Simulation summary

SiH3* on Si-terminated IrSi(011) (b < a < c) at a preadsorbed F coverage of 5.1 nm⁻², in-plane cell area 1.57 nm²
functional: rev-vdW-DF2
shortest Si–Ir bond length between adsorbate and surface: 2.37 Å
shortest H–Ir bond length between adsorbate and surface: 1.69 Å
r_max(Si–H), adsorbate-internal bonds: 1.85 Å